Simulation summary

orthorhombic ordered In0.6Ga0.4As0.6Sb0.4 [Imm2, #44] (+1.5% [010] uniaxial strain) was studied in MACE-MPA-0 (machine-learned potential), where its volume equals 29.9 Å³ per atom.

tetragonal GaCo2Ir2Mn2Si [P-4m2, #115] (biaxially strained by +0.75% in the (001) plane) was studied in HISS, where its volume equals 13.1 Å³ per atom.

Within vdW-DF-cx, trigonal ZnCuO2 [P3m1, #156] (-2% [1-100] uniaxial strain) is found to have a volume of 11.7 Å³ per atom.

Within HSE06+D3, triclinic C2H8INOGe [P-1, #2] (external pressure of 4.5 GPa) is found to have a volume of 9.9 Å³ per atom.

Within vdW-DF3-opt2, tetragonal PbPd5P [P4/mmm, #123] is found to have a volume of 16.2 Å³ per atom.

Within PET-MAD-S 1.6+D3(BJ) (machine-learned potential), orthorhombic SnF3Br [Pmmn, #59] is found to have a volume of 19.6 Å³ per atom.

Within DFT-PBEsol, VRuMn2 [P4/mmm] (remark: not the ground state) is found to have a volume of 12.1 Å³ per atom.

Within DFT-r2SCAN, cubic Ir2AlHf [Fm-3m, #225] is found to have a volume of 15.7 Å³ per atom.